Compound & Space group & Case & Functional & Remark & Electron affinity [eV] & observed \\
\hline
cubic HfNH(110) surface & F-43m & slab thickness = 8.7 Å & PBEsol & - & 2.88 & - \\
monoclinic InGaAsSb(010) surface & Cm & slab thickness = 8.6 Å & HSE06 & - & 3.65 & - \\
Rb2P2MnS6 & P21/c & (010) surface, 18.3 Å film & PBEsol & - & 3.07 & - \\
trigonal In3AlN3P(11-20) surface & P3m1 & slab thickness = 7.1 Å & HSE06 & - & 4.13 & - \\
monoclinic ZrSe3 (zirconium triselenide) & P21/m & nanosheet, 1L & r2SCAN+D3(BJ) & - & 4.76 & - \\
monoclinic In3Ga3SSe5 & Cm & nanosheet, 1L & rVV10 & - & 4.67 & - \\
orthorhombic CsGaP(100) surface & Immm & slab thickness = 3.8 Å & r2SCAN+D3(BJ)-ATM+SOC & - & 1.98 & - \\
monoclinic MgLu2TiO6(010) surface & P21/c & slab thickness = 5.5 Å & SOGGA & - & 2.44 & - \\
ZnTe & P6422 & (11-20) surface, 11.4 Å film & PBEsol & - & 4.31 & ZnTe (F-43m): electron affinity = 3.5 eV (300 K) \\
VSn3SSe7 & Pm & sheet, 2 layers & HISS & doubtful: this k-mesh is coarse for a metal & 6.11 & - \\
Al5As2Sb3 & Cm & (010) surface, 8.4 Å film & PBEsol & - & 4.28 & - \\
RhClI2 & C2/m & sheet, 2 layers & HSE06+D3 & - & 4.20 & - \\
orthorhombic Pb4SnS3Se2(010) surface & Imm2 & slab thickness = 11.9 Å & PBEsol & - & 3.50 & - \\
monoclinic ordered KTe0.5Se1.5(001) surface & P21/c & slab thickness = 12.5 Å & GAM & - & 3.26 & - \\
scheelite-type potassium pertechnetate(001) surface & I41/a & slab thickness = 9.4 Å & HSE06 & - & 3.92 & - \\
MgCu2Se2 & R-3m & (11-20) surface, 15.7 Å film & HSEsol & - & 4.09 & - \\
tetragonal CsO4Br(001) surface & I41/amd & slab thickness = 14.8 Å & PBEsol & - & 3.92 & - \\
Cr2TeO6 & P42/mnm & (001) surface, 13.7 Å film & r²SCAN & - & 6.11 & - \\
tetragonal RbKCdO2(110) surface & I4mm & slab thickness = 5.6 Å & r²SCAN & - & 1.79 & - \\
Ra2AuO3 & Immm & (010) surface, 8.9 Å film & HSE06 & - & 1.30 & - \\
Cu2HgSiS3Se & Cm & (010) surface, 3.9 Å film & r2SCAN+D3(BJ) & - & 4.77 & - \\
orthorhombic SrSnO3 (strontium stannate) & Cmcm & (110) face, slab thickness = 9.2 Å & r2SCAN+D3(BJ) & - & 2.87 & - \\
NiVO4 & C2/m & (001) surface, 6.0 Å film & r2SCAN+rVV10 & - & 6.97 & - \\
tetragonal In2Se5(100) surface & I4/m & slab thickness = 10.9 Å & r²SCAN & - & 4.62 & - \\
tetragonal ordered Hg0.2Zn0.8Te(100) surface & I-4m2 & slab thickness = 4.4 Å & PBEsol & - & 3.35 & - \\
alpha-copper(I) tetrabromoaluminate(101) surface & - & slab thickness = 10.0 Å & HSE12 & - & 2.61 & - \\
tetragonal ordered GaAs0.8Sb0.2(100) surface & I-4 & slab thickness = 18.2 Å & PBEsol & - & 3.85 & - \\
BaZnOS & Pca21 & (110) surface, 10.2 Å film & PBEsol & - & 2.21 & - \\
trigonal ordered Hg0.25Zn0.75S(11-20) surface & P3m1 & slab thickness = 5.8 Å & HISS & - & 3.50 & - \\
HgZn4S2Te3 & R3m & (11-20) surface, 8.3 Å film & HSE06 & - & 3.57 & - \\
hexagonal CaAlAsO(11-20) surface & P63mc & slab thickness = 9.7 Å & sX-LDA & - & 2.63 & - \\
trigonal Ca2Au2AsSb(11-20) surface & P3m1 & slab thickness = 9.0 Å & HSE06 & - & 2.97 & - \\